DFT results

Calculations on perovskite-type SrZrO₃ (0% biaxial strain in the (001) film plane, Pnma symmetry, axes of the pseudocubic cell with a ≤ b) with PBEsol (remark: the same calculation in r2SCAN+rVV10 missed its lab check; r2SCAN+rVV10 missed a lab check of how strain shifts anatase's soft mode) yield a frequency of the c-polarised soft phonon of 98 cm-1 and a relative contribution of the soft mode to the lattice dielectric constant along c of 0.11.